DFT results

elementary step CH<sub>2</sub>CH* → CH<sub>2</sub>C* + H* on D0₂₃-type ZrAl<sub>3</sub>(110) with Al termination; RPBE//rev-vdW-DF2; E<sub>a</sub> from the adsorbed reactant: 1.01 eV
SiH2Cl2 adsorbed on Si-terminated NiSi2(111) precovered with 7.8 CO per nm², 1.15 nm² cell; rev-vdW-DF2 (remark: the surface itself rearranges; the layer rearranges into a lower form than its reference; an adsorbed state may be short-lived; the layer has a lower arrangement that the search missed; the layer is metastable); q<sub>Bader</sub>(ads): 0.04 e; adsorption-induced work function shift Δφ: -0.34 eV; wavenumber of the stiffest harmonic adsorbate mode: 2226 cm-1
isolated nickel adatom on the (100) surface of copper subjected to 3% tensile biaxial strain; transition-state theory on r2SCAN+rVV10 (remark: not checked against measurements; the prefactor is assumed, and may be tenfold off); exchange rate per path with a surface atom at 25 °C: 13000 s⁻¹; exchange rate per path with a surface atom at 100 °C: 680000 s⁻¹; exchange rate per path with a surface atom at 250 °C: 6.1e+07 s⁻¹; exchange rate per path with a surface atom at 400 °C: 7.4e+08 s⁻¹
elementary step Ti(CH3)Cl3* + AlCl2* → Ti(CH3)Cl2* + AlCl3* on Al-terminated Al3Ti(110); harmonic transition-state theory on optB88-vdW//rev-vdW-DF2 (remark: the same calculation in rev-vdW-DF2 missed its lab check on barriers); log10 of the forward rate constant in s⁻¹ at 200 °C, per site at unit coverages: 8.8; log10 of the forward rate constant in s⁻¹ at 300 °C, per site at unit coverages: 9.5; log10 of the forward rate constant in s⁻¹ at 400 °C, per site at unit coverages: 9.9; log10 of the reverse reaction rate per site in s⁻¹ at unit coverages and 300 °C: 10.7
GeSe<sub>2</sub> (amorphous), reaction Ge-Se + HBr → Ge-Br + H-Se of one molecule with one Ge-Se bond, at one 2.36 Å bond picked as typical, with the attacked Ge bonded to 4 Se, and the leaving Se to 2 Ge at an angle of 102° to the bond, in the product; r2SCAN+rVV10 (remark: a learned potential made the glass); separation between the Ge under attack and the departing Se: 3.11 Å; distance between the attacked Ge and the Br of the molecule: 2.34 Å; Br(molecule)–H(transferred) distance: 4.67 Å; distance between the leaving-group selenium and the transferring hydrogen: 1.48 Å
α-cristobalite SiO<sub>2</sub>(101) surface with 4.9 single silanol groups per nm², band of the O-H stretch of weakly hydrogen-bonded OH bonded to Si (the lower in wavenumber of 2 such; one mode per cell) at the reacting site before the step O-SiMe3* + HfCl4 → O-HfCl3* + SiMe3Cl (earlier: SiMe3(NMe2) binds at O-H and loses NMe2 as HNMe2), 1.6 nm² cell; r2SCAN+rVV10 (remark: such values missed their lab check in r2SCAN+rVV10; rough for a hydrogen-bonded group); anharmonic frequency (Morse estimate): 3499 cm-1
gas-phase addition reaction between MoO<sub>2</sub>(acac)2 and NH<sub>3</sub> that gives Mo(NH<sub>2</sub>O)(acac)2(OH), acac: acetylacetonate; PW6B95-D3(BJ)//ωB97X-D3(BJ) (remark: not checked against measurements); ΔH<sub>r</sub>(T = 298 K): 166.8 kJ/mol
the second transition state in the aqueous cleavage of the Si-C bond of Si(OH)2F-CH3 (a cluster model of a low-k organosilicate) by water (helped by NH3), 3 further explicit waters, etchant at 1 mol/L, associative path; at this point: Si-C breaks and H transfer; B3LYP-D4/C-PCM; d(Si–C) for the bond to the leaving group: 2.458 Å; magnitude of the imaginary wavenumber: 1308 cm-1
hafnium nitride [Fm-3m], freestanding 0.68 nm thick membrane with (100) surface orientation, made, 3 atomic layers; RPBE on rescaled r2SCAN geometries (remark: not checked against measurements); E − E<sub>bulk</sub> per atom at 0 K: 0.269 eV atom⁻¹; excess energy normalized by the nominal surface area at 0 K: 1.25 J/m²
Si0.5Ge0.5(100)-(2×1), with one H on each dimer atom, after adsorbing 2.4 HCl per nm², 1.23 nm² cell; rev-vdW-DF2//r2SCAN+rVV10 (remark: a rebuilt layer, which a real surface needn't reach; one random arrangement of the alloy; r2SCAN+rVV10 missed its lab check on level shifts); vacuum-level shift ΔE<sub>vac</sub> from the unmodified surface, with the slab-interior potential as reference: 0.32 eV
(110) face of silicon with one hydrogen atom bonded to each outermost atom, recoil ejection of H from the surface, kick 25° from the outward normal at a random open azimuth to the H atom, which has 1 H-Si bond to the surface and is outermost, 1.25 nm² cell at 0 K; r2SCAN molecular dynamics (remark: not checked against measurements); estimated residual outward kinetic energy of H after escape, for a recoil energy of 3.763 eV: 0.00 eV; estimated residual outward kinetic energy of H after escape, for a recoil energy of 3.97 eV: 0.12 eV; estimated residual outward kinetic energy of H after escape, for a recoil energy of 4.28 eV: 0.33 eV; estimated residual outward kinetic energy of H after escape, for a recoil energy of 5.724 eV: 1.51 eV
m-hafnium oxide, Sn<sub>Hf</sub>-C<sub>O</sub>, on the O site with 3 Hf neighbours at a mean 2.08 Å, net spin 2 μB at charge 0 and 1 μB at charge -1, in a metastable form at charge -1; DFT-r2SCAN (remark: one charge is never the lowest (negative U); the spin is unsure; such values missed their lab check); E<sub>rel</sub> (q = 0, from the q = -1 geometry): 0.96 eV; HR factor, q = 0, starting at the q = -1 geometry: 25; effective phonon energy at charge 0, 0/-1 configuration coordinate: 31 meV; E<sub>rel</sub> (q = -1, from the q = 0 geometry): 1.01 eV; HR factor, q = -1, starting at the q = 0 geometry: 26; effective phonon energy at charge -1, 0/-1 configuration coordinate: 32 meV